DFT results

According to DD-PBE0, an O vacancy holding one H in amorphous In-Sn oxide (In:Sn = 1:1) (remark: a learned potential made the glass; not checked against measurements) has a spread (1σ) over sites in the reaction energy per H of H₂ gas filling the vacancy, with charge 0 empty and +1 filled and the Fermi energy at the CBM of 0.35 eV and a spread (1σ) over sites in the reaction energy per H of H₂ gas filling the vacancy, with charge +2 empty and +1 filled and the Fermi energy at the CBM of 0.37 eV.